Simulation summary

CoNiPtTi (space group Pmmm, No. 47); r2SCAN; electrons per atom (filled shells, Pt 5d) 8.9; band centre from the Fermi level (filled shells, Pt 5d) -4.61 eV